| Crystal | Space group | System | Functional | Remark | Result |
|---|---|---|---|---|---|
| L12 Rh3Ta | - | r2SCAN structure | HSE06 + Boltzmann transport with a constant mean free path | the same calculation in r2SCAN missed its lab check | ordinary weak-field Hall coefficient at 295 K (negative if electron-like) 1.19 ×10⁻¹⁰ m³/C |
| WCoP (tungsten cobalt phosphide) | No. 62 | r2SCAN structure, axes b < a < c | r2SCAN with spin–orbit coupling + Boltzmann transport with a constant relaxation time | the same calculation in r2SCAN missed its lab check on Hall coefficients for a constant mean free path; the mean Hall coefficient's sign depends on the scattering that is assumed; so anisotropic that a polycrystal's value can lie far from the mean | ordinary weak-field Hall coefficient at 295 K (negative if electron-like) (field along a) 5.31 ×10⁻¹⁰ m³/C; ordinary weak-field Hall coefficient at 295 K (negative if electron-like) (field along b) -2.65 ×10⁻¹⁰ m³/C; ordinary weak-field Hall coefficient at 295 K (negative if electron-like) (field along c) 1.58 ×10⁻¹⁰ m³/C; ordinary weak-field Hall coefficient at 295 K (negative if electron-like) (averaged over directions) 1.42 ×10⁻¹⁰ m³/C |
| ullmannite-type PdSSb | - | r2SCAN structure | r2SCAN with spin–orbit coupling + Boltzmann transport with a constant relaxation time | the same calculation in r2SCAN missed its lab check on Hall coefficients for a constant mean free path; the mean Hall coefficient's sign depends on the scattering that is assumed | ordinary weak-field Hall coefficient at 295 K (negative if electron-like) -11.5 ×10⁻¹⁰ m³/C |
| CsCu4Se3 | P4/mmm | r2SCAN structure | r2SCAN with spin–orbit coupling + Boltzmann transport with a constant mean free path | the same calculation in r2SCAN missed its lab check; so anisotropic that a polycrystal's value can lie far from the mean | ordinary weak-field Hall coefficient at 295 K (negative if electron-like) (field along a) 11.0 ×10⁻¹⁰ m³/C; ordinary weak-field Hall coefficient at 295 K (negative if electron-like) (field along c) 8.48 ×10⁻¹⁰ m³/C; ordinary weak-field Hall coefficient at 295 K (negative if electron-like) (averaged over directions) 10.2 ×10⁻¹⁰ m³/C |
| Rb2Hg7 intermetallic | No. 164 | r2SCAN structure | LAK + Boltzmann transport with a constant mean free path | the same calculation in r2SCAN missed its lab check | ordinary weak-field Hall coefficient at 295 K (negative if electron-like) (field along a) -6.29 ×10⁻¹⁰ m³/C; ordinary weak-field Hall coefficient at 295 K (negative if electron-like) (field along c) 2.40 ×10⁻¹⁰ m³/C; ordinary weak-field Hall coefficient at 295 K (negative if electron-like) (averaged over directions) -3.40 ×10⁻¹⁰ m³/C |
| Sc2Ni intermetallic | No. 227 | r2SCAN structure | r2SCAN + Boltzmann transport with a constant mean free path | this method missed its lab check; the bands' parts of the mean Hall coefficient nearly cancel, so unequal scattering could change even its sign | ordinary weak-field Hall coefficient at 295 K (negative if electron-like) 1.71 ×10⁻¹⁰ m³/C |
| LiAg2Al | Fm-3m | r2SCAN structure | LAK + Boltzmann transport with a constant relaxation time | the same calculation in r2SCAN missed its lab check on Hall coefficients for a constant mean free path | ordinary weak-field Hall coefficient at 295 K (negative if electron-like) 0.452 ×10⁻¹⁰ m³/C |
| LaNiPO | P4/nmm | r2SCAN structure | r2SCAN + Boltzmann transport with a constant relaxation time | this method missed its lab check on Hall coefficients for a constant mean free path; a component's sign depends on the scattering that is assumed; so anisotropic that a polycrystal's value can lie far from the mean; numerically unsure, as it hardly conducts in one direction | ordinary weak-field Hall coefficient at 295 K (negative if electron-like) (field along a) -4.47 ×10⁻¹⁰ m³/C; ordinary weak-field Hall coefficient at 295 K (negative if electron-like) (field along c) -1.07 ×10⁻¹⁰ m³/C; ordinary weak-field Hall coefficient at 295 K (negative if electron-like) (averaged over directions) -3.34 ×10⁻¹⁰ m³/C |
| Na2CdPb | F-43m | - | PBEsol + Boltzmann transport with electron-phonon scattering | the same calculation in r2SCAN missed its lab check on Hall coefficients for a constant mean free path | ordinary weak-field Hall coefficient at 295 K (negative if electron-like) -24.1 ×10⁻¹⁰ m³/C; phonon-limited Hall mobility at 295 K 92 cm²/(V s) |
| Ni3CdN (nickel cadmium nitride) | No. 221 | r2SCAN structure | r2SCAN + Boltzmann transport with a constant relaxation time | this method missed its lab check on Hall coefficients for a constant mean free path; the mean Hall coefficient's sign depends on the scattering that is assumed | ordinary weak-field Hall coefficient at 295 K (negative if electron-like) -1.15 ×10⁻¹⁰ m³/C |
| AsNbSi | No. 129 | r2SCAN structure | r2SCAN with spin–orbit coupling + Boltzmann transport with a constant mean free path | the same calculation in r2SCAN missed its lab check; the mean Hall coefficient's sign depends on the scattering that is assumed | ordinary weak-field Hall coefficient at 295 K (negative if electron-like) (field along a) -2.46 ×10⁻¹⁰ m³/C; ordinary weak-field Hall coefficient at 295 K (negative if electron-like) (field along c) 14.1 ×10⁻¹⁰ m³/C; ordinary weak-field Hall coefficient at 295 K (negative if electron-like) (averaged over directions) 3.06 ×10⁻¹⁰ m³/C |
| Ca6Ag16N | Im-3m | r2SCAN structure | r2SCAN + Boltzmann transport with a constant relaxation time | this method missed its lab check on Hall coefficients for a constant mean free path; the mean Hall coefficient's sign depends on the scattering that is assumed | ordinary weak-field Hall coefficient at 295 K (negative if electron-like) -1.46 ×10⁻¹⁰ m³/C |
| Chevrel-phase Mo6Se8Tl | - | r2SCAN structure | LAK + Boltzmann transport with a constant mean free path | the same calculation in r2SCAN missed its lab check; a component's sign depends on the scattering that is assumed | ordinary weak-field Hall coefficient at 295 K (negative if electron-like) (field along a) 9.81 ×10⁻¹⁰ m³/C; ordinary weak-field Hall coefficient at 295 K (negative if electron-like) (field along c) -0.565 ×10⁻¹⁰ m³/C; ordinary weak-field Hall coefficient at 295 K (negative if electron-like) (averaged over directions) 6.35 ×10⁻¹⁰ m³/C |
| YCo2Si2 | I4/mmm | r2SCAN structure | r2SCAN with spin–orbit coupling + Boltzmann transport with a constant relaxation time | the same calculation in r2SCAN missed its lab check on Hall coefficients for a constant mean free path; a component's sign depends on the scattering that is assumed | ordinary weak-field Hall coefficient at 295 K (negative if electron-like) (field along a) 4.98 ×10⁻¹⁰ m³/C; ordinary weak-field Hall coefficient at 295 K (negative if electron-like) (field along c) 3.73 ×10⁻¹⁰ m³/C; ordinary weak-field Hall coefficient at 295 K (negative if electron-like) (averaged over directions) 4.57 ×10⁻¹⁰ m³/C |
| rocksalt AsY | - | r2SCAN structure | r2SCAN + Boltzmann transport with a constant mean free path | this method missed its lab check; the mean Hall coefficient's sign depends on the scattering that is assumed; the bands' parts of the mean Hall coefficient nearly cancel, so unequal scattering could change even its sign | ordinary weak-field Hall coefficient at 295 K (negative if electron-like) -16.8 ×10⁻¹⁰ m³/C |
| TaCr2 | P63/mmc | r2SCAN structure | LAK + Boltzmann transport with a constant mean free path | the same calculation in r2SCAN missed its lab check; the mean Hall coefficient's sign depends on the scattering that is assumed | ordinary weak-field Hall coefficient at 295 K (negative if electron-like) (field along a) -0.357 ×10⁻¹⁰ m³/C; ordinary weak-field Hall coefficient at 295 K (negative if electron-like) (field along c) 0.077 ×10⁻¹⁰ m³/C; ordinary weak-field Hall coefficient at 295 K (negative if electron-like) (averaged over directions) -0.213 ×10⁻¹⁰ m³/C |